Simulation summary

Formula & Symmetry & Case & Method & Result \\
\hline
BiVP2Br2 & Pm, monoclinic & - & PBE+D3(BJ) & lattice constant a 5.758 Å; lattice constant b 3.664 Å; lattice constant c 6.771 Å; density 5.616 g/cm³; mean distance to the nearest neighbour 2.482 Å; β of the conventional cell 94.28 ° \\
CdHgTe2 & P3m1, trigonal & gallium substitutional on mercury, 1-in-9 replacement & PBEsol & lattice constant a 4.614 Å; lattice constant c 7.461 Å; mean distance from the doped site to its 4 nearest neighbours 2.694 Å; change in volume per atom -0.318 % \\